DFT results

Compound; Space group; Theory; Result
ZrNbRu2; Fm-3m; r²SCAN; "maximum on-site magnetic moment 0.18 Bohr magnetons; magnetization 0.05 T; absolute DOS spin polarization at E_F 41 %; magnetic energy difference ΔE = E_other − E_FM (lowest-energy other order) 3.7 meV per magnetic atom"
K4BaI5; P4/nmm; r²SCAN; "maximum on-site magnetic moment 0.26 Bohr magnetons; magnetization 0.03 T; magnetic energy difference ΔE = E_other − E_FM (lowest-energy other order) 0.0 meV per magnetic atom"
Na2La2Fe2Cl3; P-3m1; r²SCAN; "maximum on-site magnetic moment 2.23 Bohr magnetons; magnetization 0.00 T; absolute DOS spin polarization at E_F 0.0 %; magnetic energy difference ΔE = E_other − E_FM (lowest-energy other order) -34 meV per magnetic atom"
VO; Pbcm; r²SCAN; "maximum on-site magnetic moment 1.97 Bohr magnetons; magnetization 0.00 T; magnetic energy difference ΔE = E_other − E_FM (lowest-energy other order) -501 meV per magnetic atom"
MnBrCl; Pnma; r²SCAN+U; "maximum on-site magnetic moment 4.50 Bohr magnetons; magnetization 0.00 T; magnetic energy difference ΔE = E_other − E_FM (lowest-energy other order) -14 meV per magnetic atom"
RbCo2H6; Fd-3m; r²SCAN; "maximum on-site magnetic moment 0.53 Bohr magnetons; magnetization 0.15 T; absolute DOS spin polarization at E_F 100 %; magnetic energy difference ΔE = E_other − E_FM (lowest-energy other order) 67 meV per magnetic atom"
GaCrReO6; P4_2nm; r²SCAN+rVV10; "maximum on-site magnetic moment 2.33 Bohr magnetons; magnetization 0.00 T; magnetic energy difference ΔE = E_other − E_FM (lowest-energy other order) -9 meV per magnetic atom"
Ag5Fe3Al2S10; Pm; r²SCAN; "maximum on-site magnetic moment 3.44 Bohr magnetons; magnetization 0.00 T; magnetic energy difference ΔE = E_other − E_FM (lowest-energy other order) -407 meV per magnetic atom"
RbMn2Zn2As3; Pmna; r²SCAN+rVV10; "maximum on-site magnetic moment 3.93 Bohr magnetons; magnetization 0.00 T; magnetic energy difference ΔE = E_other − E_FM (lowest-energy other order) -305 meV per magnetic atom"
K2NbVCl6; C2/m; r²SCAN+U; "maximum on-site magnetic moment 2.39 Bohr magnetons; magnetization 0.00 T; magnetic energy difference ΔE = E_other − E_FM (lowest-energy other order) -279 meV per magnetic atom"
Na5Mn5P4N; P-1; r²SCAN; "maximum on-site magnetic moment 3.73 Bohr magnetons; magnetization 0.00 T"
WF3; Pnma; r²SCAN+U+rVV10; "maximum on-site magnetic moment 1.50 Bohr magnetons; magnetization 0.00 T; magnetic energy difference ΔE = E_other − E_FM (lowest-energy other order) -10 meV per magnetic atom"